Simulation summary

With PBEsol, we obtain for neutral V_As in Cs4Au2AsBi (#38) (32-atom supercell, referenced to the pure elements) an energy of formation of 2.27 eV.
With r2SCAN, we obtain for an IrCo5Ni(100) slab (#107) (6.3 Å thick film) an electronic DOS in a window of about ±0.2 eV centered on the Fermi energy of 0.931 states/eV per atom, a spin polarization near E_F of -54.64 % and a largest atomic spin magnetic moment of 2.124 μ_B.